Calculated properties

Pd3Ge2 [P-3m1] / PET-MAD-S 1.6 (machine-learned potential) (remark: without LO-TO splitting) / highest optical phonon frequency at Γ 219 cm-1
Mg2PbSnTe4 [P2/m] / LDA (remark: doubtful: it includes the strain energy of another functional's geometry) / formation energy per atom -0.55 eV atom⁻¹
SiSn [R-3m], ε = +1% along [0001], all other strain components zero / HSE06 / theoretical VBM–CBM gap 0.00 eV
germanium(IV) sulfide [Fdd2], -0.8% uniaxial deformation along [010] / PBEsol+D3 / theoretical VBM–CBM gap 2.35 eV [experimental value: unstrained GeS2 (phase not stated): band gap 3.4 eV]